## Mg2GaAlO5 (space group Ima2), (010)-oriented surface
r2SCAN results
remark: may be polar
surface energy: 2.83 J/m^2

## CdBe2Te3 (space group Cc), (110)-oriented surface
r²SCAN+rVV10 results
surface energy: 0.45 J/m^2